Calculations on an additional Ta atom in F-doped silica glass (SiOF) with 7% F (q = 0, average of the lowest-energy sites of the cells) with r2SCAN+rVV10 on r2SCAN geometries (remark: not checked against measurements; the glass is a bond-switching model) yield a solution energy (against bulk Ta) of 3.68 eV and a solution energy (against a free Ta atom) of -4.62 eV.

Calculations on C trapped at a vacancy of Si in orthorhombic RhSi in #62 (C coordinated by 5 Rh, vacancy formation energy included, referenced to diamond and elemental Si) with RPBE on rescaled r2SCAN geometries (remark: not checked against measurements) yield a solution energy (without zero-point energy) of 4.01 eV.

Calculations on Re_Zr in hexagonal ZrB2 in #191 with PBEsol on r2SCAN geometries (remark: not checked against measurements; may not be converged with the cell's size) yield a solution energy (against bulk Re and bulk Zr) of 3.91 eV.

With DD-PBE0 on r2SCAN geometries, we obtain for interstitial Sn in H-free amorphous SiOC at 9% C (+2 charge state, Fermi level at the middle of the gap, averaged over supercells using the most stable site in each) (remark: not checked against measurements; the glass is a bond-switching model) a solution energy (against a free Sn atom) of -1.13 eV.

With HSE06 on r2SCAN geometries, we obtain for interstitial Co in amorphous Nb2O5 (q = 0, average of the lowest-energy sites of the cells) (remark: not checked against measurements; a learned potential made the glass; charge or spin leaves the guest in some cells; an electronic state is unsure) a solution energy (against a free Co atom) of -2.52 eV.

With PBEsol on r2SCAN geometries, we obtain for Ga_i in cubic TiC in #225 (remark: not checked against measurements; it pushes an atom of C off its site) a solution energy (against bulk Ga) of 5.79 eV.

Calculations on an extra Sc atom in amorphous La2O3 (charge +3, Fermi level at mid-gap, mean over cells' lowest sites) with HSE06 on r2SCAN geometries (remark: not checked against measurements; a learned potential made the glass; the glass settled further in some cells; this method may prefer other sites) yield a solution energy (against a free Sc atom) of -10.61 eV.

Calculations on Si_Al in cubic AlSc in #221 (chemical-potential range limited by precipitation of the pure elements or by vacancies forming spontaneously, without other compounds as competing phases) with optB86b-vdW on r2SCAN geometries (remark: not checked against measurements) yield a solution energy (Sc-rich, Si from bulk Si) of -0.98 eV and a solution energy (Al-rich, Si from bulk Si) of -0.02 eV.

Calculations on one excess Ir atom in hydrogenated a-SiCN at 21 at.% H (+3 charge state, Fermi level at the middle of the gap, averaged over supercells using the most stable site in each) with HSE06 on r2SCAN geometries (remark: not checked against measurements; the glass is a bond-switching model; the guest binds to a flaw of the glass in some cells) yield a solution energy (against a free Ir atom) of -3.42 eV.

With RPBE on r2SCAN geometries, we obtain for Os_V in trigonal V2N in #162 (chemical-potential range limited by precipitation of the pure elements or by vacancies forming spontaneously, without other compounds as competing phases) (remark: not checked against measurements) a solution energy (V-rich, Os from bulk Os) of 2.38 eV and a solution energy (N-rich, Os from bulk Os) of 1.11 eV.

With RPBE on r2SCAN geometries, we obtain for gold on the nitrogen site in Ta<sub>4</sub>N<sub>5</sub> in I4/m, tetragonal (most favorable crystallographically distinct site, rich conditions limited only by the pure elements or spontaneous vacancies, no other intermetallics or compounds included) (remark: not checked against measurements) a solution energy (Ta-rich, Au from bulk Au) of 3.05 eV and a solution energy (N-rich, Au from bulk Au) of 4.47 eV.

With PBEsol on rescaled r2SCAN geometries, we obtain for B trapped at a vacancy of Si in ZrSi2 in Cmcm (the lowest of the inequivalent Si sites, B next to 2 Si, including the vacancy's formation, B taken from α-rhombohedral B, removed Si referred to the pure element) (remark: not checked against measurements) a solution energy (without zero-point energy) of 0.58 eV.